According to Hartree-Fock, Cu7IrAl8O16 [C2/m] (middle pair) has a net spin moment of the cell of 4 μB. According to r2SCAN+SOC, Ca-site Rh in cubic CaSiO3 perovskite [Pm-3m, No. 221] (sublattice concentration 1/8) has a net spin moment of the cell of 2.981 μB, a largest spin moment on one atom of 2.404 μB and a largest orbital moment on one atom, in size of 0.299 μB.